DFT results

## Pt5CdAs in #123, P_As, 1 out of 4
DFT (PBE) results
energy of substitution: -0.70 eV

## Ge3Si7 in Cm, Al substituting for Si (site 6 of 7), 1 in 21
DFT (r2SCAN) results
remark: doubtful: it includes the strain energy of another functional's geometry
energy of substitution: 0.81 eV